r2SCAN+U gives Li2Fe3RuO8 (space group P4332) a theoretical min. direct gap of 1.15 eV. DFT (r2SCAN) gives LiScGe2O6 (space group Pmc21) a shear elastic modulus of 113 GPa and an elastic modulus of 285 GPa. DFT (r2SCAN) gives 2H-LiTaSe2 (space group P63/mmc) a net magnetic moment μ of 0.00 μB/atom. r2SCAN+U predicts that NiCoF6 (space group R-3) (element: Li) has an average Li intercalation voltage of 6.02 V and a Li insertion capacity of 112 mAh/g. DFT-PBE predicts that Ca3La2Pb3 (space group P63/mcm) has a D_calc of 5.99 g/cc, a signed distance to the hull of all other phases (positive above) of 14 meV/atom, a cohesive energy of 3.45 eV/atom and a D(EF) of 0.22 per eV per atom. r2SCAN+rVV10 predicts that HgPt2I6 (space group P-1) (spin-unpolarized) has a D_calc of 6.89 g/cc and a cohesive energy of 2.59 eV/atom. hybrid DFT (HSE06) predicts that CoMnF4 (space group I41md) has a bandgap calculated with the HSE06 hybrid functional of 4.60 eV. DFT (r2SCAN) predicts that Be6B2O9 (space group C2) has a shear elastic modulus of 162 GPa and an elastic modulus of 390 GPa. DFT (r2SCAN) predicts that Mn5P2Se2 (space group Pccm) has a max. atomic moment of 3.94 μB, a magnetic polarization J of 0.00 T and an energy by which FM order is favored over the best competing order of -499.4 meV per magnetic atom. hybrid DFT (HSE06) predicts that Lu11Ag9F42 (space group P4/m) has a heat of formation of -3.22 eV/atom. DFT (r2SCAN) predicts that PbBiO2F (space group P21/m) has a signed distance to the hull of all other phases (positive above) of 7 meV/atom. DFT-PBE gives CsInF4 (space group P4/mmm) a D_calc of 4.29 g/cc, a signed distance to the hull of all other phases (positive above) of -19 meV/atom and a cohesive energy of 3.92 eV/atom. r2SCAN+U predicts that brownmillerite Sr2Mn2O5 (space group Ima2) has a theoretical min. direct gap of 1.34 eV. DFT (r2SCAN) gives Cs2U3Si2O13 (space group R-3m) a heat of formation of -3.13 eV/atom. DFT (r2SCAN) gives BaZn3SnN4 (space group Cm) a cell volume per atom of 14.1 Å³/atom. DFT (r2SCAN) gives NbRuAs (space group Pnma) (spin-unpolarized) a heat of formation of -0.56 eV/atom. RPBE predicts that Pr5Pt3Au (space group P63/mcm) (compare: mixture) (remark: 4f levels left out) has a volume V from the Hammer–Hansen–Nørskov functional (RPBE) of 27.42 Å³/atom and a ΔEf (RPBE) of -0.803 eV/atom. r2SCAN+rVV10 predicts that Rb2CdAu4Te4 (space group C222) has a net magnetic moment μ of 0.00 μB/atom. DFT (r2SCAN) gives IrF3 (space group R-3c) a K0 of 67 GPa. r2SCAN+rVV10 gives Cr5Ga (space group C2/m) a max. atomic moment of 2.46 μB, a magnetic polarization J of 0.00 T and an energy by which FM order is favored over the best competing order of -290 meV per magnetic atom. DFT-PBE predicts that Al3C2N3 (space group R3m) has a theoretical min. direct gap of 0.56 eV. DFT-PBE gives ZnWO4 (space group Cmcm) a net magnetic moment μ of 0.00 μB/atom. DFT (r2SCAN) gives Cu3MnFeS4 (space group I-42m) a heat of formation of -0.52 eV/atom. a learned potential (on structures that it relaxed and DFT didn't) gives Mg4P2Te (space group Fd-3m) (ion: Mg, by: vacancy, directions: 1) a ML-potential V_Mg hopping barrier E_mig for the easiest percolating pathway of 0.54 eV. DFT (r2SCAN) gives Rb2CoF6 (space group I4/mmm) a heat of formation of -2.57 eV/atom. hybrid DFT (HSE06) gives Ac2AlTiO6 (space group I4/mmm) a max. atomic moment of 0.66 μB, a magnetic polarization J of 0.00 T and an energy by which FM order is favored over the best competing order of -10 meV per magnetic atom. DFT (r2SCAN) gives AgCoMn2Se4 (space group I-4) a D_calc of 5.16 g/cc, a signed distance to the hull of all other phases (positive above) of 52 meV/atom, a cohesive energy of 3.57 eV/atom and a D(EF) of 0.43 per eV per atom. DFT (r2SCAN) predicts that Be4NpN4 (space group I4/m) has a heat of formation of -1.22 eV/atom. DFT-PBE predicts that RbLi2BaH5 (space group P4/mmm) has a cell volume per atom of 15.2 Å³/atom. hybrid DFT (HSE06) gives BiF5 (space group I4/m) a theoretical band-gap energy of 4.11 eV. DFT (r2SCAN) gives InNb(PO4)2 (space group C2/m) a net magnetic moment μ of 0.00 μB/atom. DFT (r2SCAN) predicts that KPrSiS4 (space group P21) has a D_calc of 3.07 g/cc and a signed distance to the hull of all other phases (positive above) of -53 meV/atom. As measured, KPrSiS4 (monoclinic) has a density of 3.161 g/cm³ (single crystal, X-ray density).